First-principles data

Formula  Symmetry  Method  Result
ZnHgCdTe3  Pmm2, No. 25  PET-OMat-S (machine-learned potential)  volume 34 Å3/atom
CrRb2F4  I4/mmm, No. 139  HSE06 hybrid DFT  maximum site-projected spin moment 3.355 Bohr magnetons